Formula  Symmetry  Case  Theory  Remark  Surface energy γ [J m⁻²]
(C16H17ONSe)(C16H17O2N)  P1  (11-1) surface  r2SCAN+D4  -  0.1
Na2AgAs  Pnma  (210) surface  r2SCAN+rVV10  -  0.6
Rh₉Ca₃K₂P₇(101̄0) surface  No. 174  -  r2SCAN+rVV10  -  0.9
Al₂ZnAs₂Te(3 0 1) surface  No. 20  -  r2SCAN  -  0.7
V48Ga15BC16  Pmm2  (001) surface  r2SCAN  -  2.6
AgZnAl  P-3m1  (10-10) surface  r2SCAN  -  0.8
Cd₂Sb₄SiBr₈(101̄3) surface  No. 156  -  r2SCAN+rVV10  may be polar  0.3
Ba3NF3  P21/m  (10-1) surface  r2SCAN  -  0.2
AlLaSrGeO₆(2 1 1) surface  No. 216  -  r2SCAN  -  1.4
Be₂Cu(1 1 1) surface  No. 227  -  r2SCAN  -  2.5
beta-Lu₂Si₂O₇(1 1 0) surface  -  -  r2SCAN+rVV10  -  1.3
Ga₅ReTi₂(1 0 1) surface  No. 123  -  r2SCAN  -  1.4